Computed values

We ran r2SCAN meta-GGA on tetragonal Ag2HgSiS4 in #121 and found that its square root of the per-axis mean-square displacement (MSD) of Ag at 0 K is 0.058 Å, its square root of the per-axis mean-square displacement (MSD) of Hg at 0 K is 0.048 Å, its square root of the per-axis mean-square displacement (MSD) of Si at 0 K is 0.049 Å and its square root of the per-axis mean-square displacement (MSD) of S at 0 K is 0.054 Å. When trigonal Ba3Mg2Cu2P4 in #164 is calculated with r2SCAN meta-GGA, the square root of the per-axis mean-square displacement (MSD) of Ba at 0 K is 0.039 Å, the square root of the per-axis mean-square displacement (MSD) of Mg at 0 K is 0.056 Å, the square root of the per-axis mean-square displacement (MSD) of Cu at 0 K is 0.050 Å and the square root of the per-axis mean-square displacement (MSD) of P at 0 K is 0.052 Å. We ran r2SCAN+rVV10 on caesium silver antimony chloride double perovskite and found that its square root of the per-axis mean-square displacement (MSD) of Cs at 0 K is 0.055 Å, its square root of the per-axis mean-square displacement (MSD) of Ag at 0 K is 0.047 Å, its square root of the per-axis mean-square displacement (MSD) of Sb at 0 K is 0.040 Å and its square root of the per-axis mean-square displacement (MSD) of Cl at 0 K is 0.074 Å. We ran r2SCAN meta-GGA on ZrTiAs in I4/mmm and found that its square root of the per-axis mean-square displacement (MSD) of Zr at 0 K is 0.034 Å, its square root of the per-axis mean-square displacement (MSD) of Ti at 0 K is 0.041 Å and its square root of the per-axis mean-square displacement (MSD) of As at 0 K is 0.036 Å. When orthorhombic CuCoGaO4 in #74 is calculated with r2SCAN+U, the square root of the per-axis mean-square displacement (MSD) of Cu at 0 K is 0.035 Å, the square root of the per-axis mean-square displacement (MSD) of Co at 0 K is 0.039 Å, the square root of the per-axis mean-square displacement (MSD) of Ga at 0 K is 0.036 Å and the square root of the per-axis mean-square displacement (MSD) of O at 0 K is 0.051 Å. When CaSi2O5 in P-1 is calculated with r2SCAN meta-GGA, the square root of the per-axis mean-square displacement (MSD) of Ca at 0 K is 0.047 Å, the square root of the per-axis mean-square displacement (MSD) of Si at 0 K is 0.039 Å and the square root of the per-axis mean-square displacement (MSD) of O at 0 K is 0.052 Å. When monoclinic Tl2MnHf2Se6 in #12 is calculated with r2SCAN+rVV10, the square root of the per-axis mean-square displacement (MSD) of Tl at 0 K is 0.046 Å, the square root of the per-axis mean-square displacement (MSD) of Mn at 0 K is 0.055 Å, the square root of the per-axis mean-square displacement (MSD) of Hf at 0 K is 0.036 Å and the square root of the per-axis mean-square displacement (MSD) of Se at 0 K is 0.043 Å. We ran r2SCAN meta-GGA on CeScSi-type GdTiGe and found that its square root of the per-axis mean-square displacement (MSD) of Gd at 0 K is 0.033 Å, its square root of the per-axis mean-square displacement (MSD) of Ti at 0 K is 0.045 Å and its square root of the per-axis mean-square displacement (MSD) of Ge at 0 K is 0.040 Å.